First-principles data

Q: What does PET-OMat-S (machine-learned potential) give for hexagonal LaYNi4In2 (P-6m2)?
A: The C44 is 34.77 GPa, the Hill-averaged Poisson ratio is 0.318, the vL (polycrystal) is 4.079 km/s, the polycrystalline shear wave velocity is 2.108 km/s and the θD from the mean sound velocity is 264.2 K.

Task: estimate the SevenNet-l3i5 (machine-learned potential) result for trigonal BaLaNi2As2 (P-3m1).
Answer: C44 28.10 GPa, Hill-averaged Poisson ratio 0.339, vL (polycrystal) 4.064 km/s, polycrystalline shear wave velocity 2.005 km/s and θD from the mean sound velocity 237.5 K

Q: What does PET-MAD-S 1.6 (machine-learned potential) give for tetragonal LaAg4In2 (I4/mmm)?
A: The C44 is 20.65 GPa, the Hill-averaged Poisson ratio is 0.331, the vL (polycrystal) is 3.434 km/s, the polycrystalline shear wave velocity is 1.726 km/s and the θD from the mean sound velocity is 207.9 K.

Q: What does PET-OMat-S (machine-learned potential) give for rhombohedral MoCo3Si4 (R3)?
A: The C44 is 89.58 GPa, the Hill-averaged Poisson ratio is 0.296, the vL (polycrystal) is 6.736 km/s, the polycrystalline shear wave velocity is 3.626 km/s and the θD from the mean sound velocity is 525.1 K.

Q: What does PET-MAD-S 1.6 (machine-learned potential) give for trigonal Cr6S (P-31m)?
A: The C44 is 70.58 GPa, the Hill-averaged Poisson ratio is 0.439, the vL (polycrystal) is 5.995 km/s, the polycrystalline shear wave velocity is 1.984 km/s and the θD from the mean sound velocity is 292.4 K.

Q: What does PET-OMAD-S (machine-learned potential) give for tetragonal InGa2AlP4 (I-4)?
A: The C44 is 49.91 GPa, the Hill-averaged Poisson ratio is 0.284, the theoretical Vickers hardness (Hv, empirical model) is 5.792 GPa, the vL (polycrystal) is 5.687 km/s, the polycrystalline shear wave velocity is 3.125 km/s and the θD from the mean sound velocity is 373.5 K.

Q: What does HISS give for cubic VRu3 (Pm-3m)?
A: The C44 is 214.0 GPa, the Hill-averaged Poisson ratio is 0.291, the vL (polycrystal) is 7.047 km/s, the polycrystalline shear wave velocity is 3.825 km/s and the θD from the mean sound velocity is 540.0 K.

Q: What does SevenNet-l3i5+D3(BJ) (machine-learned potential) give for AcCuSeO6 (P312)?
A: The C44 is 55.78 GPa, the Hill-averaged Poisson ratio is 0.357, the vL (polycrystal) is 5.418 km/s, the polycrystalline shear wave velocity is 2.557 km/s and the θD from the mean sound velocity is 366.9 K.

Task: estimate the PET-MAD-S 1.6 (machine-learned potential) result for HfTaNb4N6 (P-6m2).
Answer: C44 174.4 GPa, Hill-averaged Poisson ratio 0.203, vL (polycrystal) 6.853 km/s, polycrystalline shear wave velocity 4.184 km/s and θD from the mean sound velocity 622.4 K

Q: What does PET-OMat-S (machine-learned potential) give for BaCaZn2Sn2 (P-3m1)?
A: The C44 is 27.54 GPa, the Hill-averaged Poisson ratio is 0.231, the vL (polycrystal) is 3.529 km/s, the polycrystalline shear wave velocity is 2.087 km/s and the θD from the mean sound velocity is 226.6 K.

Task: estimate the PET-OMat-S (machine-learned potential) result for rhombohedral AgIrS2 (R-3m).
Answer: C44 6.38 GPa and Hill-averaged Poisson ratio 0.391

Task: estimate the PET-OMAD-S (machine-learned potential) result for GaAl5N5As (R3).
Answer: C44 74.02 GPa, Hill-averaged Poisson ratio 0.270, theoretical Vickers hardness (Hv, empirical model) 12.81 GPa, vL (polycrystal) 8.247 km/s, polycrystalline shear wave velocity 4.630 km/s and θD from the mean sound velocity 665.9 K

Q: What does MACE-MPA-0 (machine-learned potential) give for tetragonal Zr2NbIn (P4/mmm)?
A: The C44 is 59.93 GPa, the Hill-averaged Poisson ratio is 0.331, the vL (polycrystal) is 4.495 km/s, the polycrystalline shear wave velocity is 2.259 km/s and the θD from the mean sound velocity is 271.4 K.

Q: What does PET-MAD-S 1.6 (machine-learned potential) give for rhombohedral SnGeSi8 (R3m)?
A: The C44 is 41.91 GPa, the Hill-averaged Poisson ratio is 0.249, the theoretical Vickers hardness (Hv, empirical model) is 7.142 GPa, the vL (polycrystal) is 6.669 km/s, the polycrystalline shear wave velocity is 3.855 km/s and the θD from the mean sound velocity is 456.7 K.

Task: estimate the BLYP result for cubic ZrRhP (F-43m).
Answer: C44 66.20 GPa, Hill-averaged Poisson ratio 0.339, vL (polycrystal) 5.684 km/s, polycrystalline shear wave velocity 2.803 km/s and θD from the mean sound velocity 351.8 K

Q: What does r2SCAN give for Ta3Cr (P4/mmm)?
A: The C44 is 51.88 GPa, the Hill-averaged Poisson ratio is 0.379, the vL (polycrystal) is 4.353 km/s, the polycrystalline shear wave velocity is 1.920 km/s and the θD from the mean sound velocity is 253.7 K.